First-principles data

Q: What does RPBE + dilute-defect thermodynamics give for Hf2Si in #140 (0.2 atomic percent excess hafnium) (remark: the same calculation in r2SCAN missed its lab check on diffusion in compounds; a lower path may exist)?
A: The effective Ea of diffusion by the Si vacancy mechanism at 300 °C, basal plane, sum of formation and migration energies is 6.24 eV, the Ea = E_f + Em for diffusion in the ab plane mediated by Hf antisite-vacancy pairs at 300 °C, effective value is 5.44 eV, the Ea = E_f + Em for diffusion in the ab plane mediated by Si antisite-vacancy pairs at 300 °C, effective value is 12.08 eV, the effective activation energy for divacancy-mediated diffusion in the basal plane at 300 °C (formation + migration) is 6.05 eV, the basal-plane apparent activation energy for diffusion by the Hf interstitial mechanism at 300 °C, formation plus migration is 6.34 eV and the basal-plane apparent activation energy for diffusion by the Si interstitial mechanism at 300 °C, formation plus migration is 7.99 eV.

Task: estimate the r2SCAN + dilute-defect thermodynamics result for LuSi in #63 (0.2 atomic percent excess lutetium) (remark: this method missed its lab check on diffusion in compounds; a lower path may exist).
Answer: total effective barrier to diffusion via V_Si in the a direction at 300 °C, formation and migration included 4.58 eV, Arrhenius activation energy of Da for the Si antisite-vacancy pair at 300 °C, including defect formation and migration 11.61 eV and total effective activation energy along a for diffusion by vacancy pairs (divacancies) at 300 °C, formation plus migration 5.38 eV

Task: estimate the r2SCAN + dilute-defect thermodynamics result for Ta2Si in I4/mcm (0.2 at.% excess Ta) (remark: this method missed its lab check on diffusion in compounds).
Answer: c-axis effective activation energy for diffusion mediated by Si vacancies at 300 °C, E_f + Em 2.01 eV, c-axis effective activation energy for diffusion mediated by Ta vacancies at 300 °C, E_f + Em 6.87 eV, effective activation energy for diffusion along c via the Ta antisite-vacancy pair at 300 °C (formation + migration) 2.50 eV, effective Ea of diffusion by the divacancy mechanism at 300 °C, c direction, sum of formation and migration energies 4.90 eV, effective activation energy of Si interstitial diffusion along the c axis at 300 °C (formation + migration) 8.51 eV and effective activation energy of Ta interstitial diffusion along the c axis at 300 °C (formation + migration) 7.88 eV

Task: estimate the PBEsol + dilute-defect thermodynamics result for Pd2Si in #189 (0.2 atomic percent excess palladium) (remark: the same calculation in r2SCAN missed its lab check on diffusion in compounds; a lower path may exist; the crystal distorts easily, so it may depend on the cell).
Answer: effective Ea of diffusion by the Si vacancy mechanism at 300 °C, basal plane, sum of formation and migration energies 2.70 eV, Ea = E_f + Em for diffusion in the ab plane mediated by Si antisite-vacancy pairs at 300 °C, effective value 6.34 eV and basal-plane apparent activation energy for diffusion by the Si interstitial mechanism at 300 °C, formation plus migration 5.24 eV